| Formula | Case | Method | Vacuum level shift relative to the unmodified surface, referenced to the electrostatic potential deep in the slab [eV] |
|---|---|---|---|
| β-Si$_3$N$_4$(10$\bar{1}$0) bearing 4.5 NH$_2$ and 4.5 NH per nm², following the adsorption of 1.5 HCl per nm² | in-plane supercell area: 1.32 nm2 | RPBE//r2SCAN+rVV10 | 0.90 |